Simulation summary

Task: estimate the mBEEF result for a substitutional Cd impurity at the Al site in In4AlAs4Sb (space group #119) (1 out of 5) (remark: doubtful: it includes the strain energy of another functional's geometry).
Answer: substitution energy 1.10 eV